DFT results

Formula & Symmetry & System & Method & Remark & ΔE$_{sub}$ [eV] \\
\hline
Hf2TiSSe5 & P3m1 & Br substituting for S, 1 in 4 & rVV10 & - & 0.4 \\
AlB2-type titanium diboride & - & Bi at the Ti position, 1/8 substitution & LAK & doubtful: it includes the strain energy of another functional's geometry & 10.9 \\
tetragonal TaAu$_4$ & I4/mmm, #139 & Ti at the Ta position, 1/5 substitution & MS1 & doubtful: it includes the strain energy of another functional's geometry & -0.8 \\
orthorhombic Hf$_2$FePdCu$_2$Al$_2$ & Pmm2, #25 & Ni at the Pd position, 1/4 substitution & MACE-MPA-0 (machine-learned potential) & - & 0.4 \\
cubic Hg$_3$Se$_2$Cl$_2$ & I2$_1$3, #199 & As at the Se position, 1/8 substitution & PBEsol+D3(BJ) & doubtful: it includes the strain energy of another functional's geometry & 1.9 \\
triclinic MgNb$_4$O$_{10}$ & P1, #1 & Ti at the Nb position (site 4 of 4), 1/8 substitution & HSE06 hybrid DFT & doubtful: it includes the strain energy of another functional's geometry & -0.9 \\
trigonal V$_5$W$_4$ & P-3m1, #164 & Mo at the W position (next to 8 V), 1/16 substitution & r2SCAN+SOC & doubtful: it includes the strain energy of another functional's geometry & -0.1 \\
trigonal TaGe$_2$ (tantalum digermanide) & P3$_2$12, #153 & Si at the Ge position, 1/18 substitution & PET-OMat-S (machine-learned potential) & - & -0.2 \\